Compound, Case, Theory, Si-Ge distance at the transition state (a bond that the reaction forms) [Å], "Si-H distance at the transition state (a bond that the reaction forms, shorter of two) [Å]", "Si-H distance at the transition state (a bond that the reaction forms, longer of two) [Å]", Si-Si distance at the transition state (a bond that the reaction breaks) [Å], Si-H distance at the transition state (a bond that the reaction breaks) [Å], Ge-H distance at the transition state (a bond that the reaction breaks) [Å]
hydrogen-terminated Si(001)-2×1 surface, "reaction Si3H8(g) + H* → Si2H5* + SiH4(g) (exchange with a surface group; the molecule's Si atom gives one of its own H atoms to the leaving group, and takes the surface's) at a surface Ge atom next to Si, 2.36 nm² cell", r2SCAN+rVV10, 3.09, 1.60, 2.28, 2.84, 1.69, 1.56